MgAu (P4/nmm), on the lattice of TiAu
functional: r2SCAN
average nearest-neighbor distance: 2.650 Å
mean Mg-site bond distance (CN = 14): 2.995 Å

hcp Cd, biaxially strained by +1.5% in the (10-10) plane, cell otherwise fixed
functional: PBEsol
average nearest-neighbor distance: 2.977 Å
shortest Cd nearest-neighbour distance: 2.977 Å
maximum distance from Cd to its first-shell neighbors: 3.280 Å

SiC (Cmmm), +2.25% shear strain between [010] and [100]
functional: r2SCAN+D3(BJ)
average nearest-neighbor distance: 1.620 Å
shortest C nearest-neighbour distance: 1.370 Å
maximum distance from C to its first-shell neighbors: 1.370 Å

B1 In1 P2 (P3m1), using the GaBP2 cell parameters
functional: PBEsol
average nearest-neighbor distance: 2.043 Å
mean In-site bond distance (CN = 4): 2.350 Å